DFT results

formula; system; theory; shortest adsorbate–surface Br–N distance [angstrom]; shortest donor-H-to-acceptor distance in N-H···Br hydrogen bonds from the surface [angstrom]; largest adsorption-induced change in Br-Br bond length [angstrom]
β-Si3N4(0001) surface bearing 6.0 NH2 and 6.0 NH per nm², with adsorbed Br2; non-dissociative adsorption, θ = 0.67 nm⁻²; r²SCAN+rVV10; 2.31; 2.52; 0.190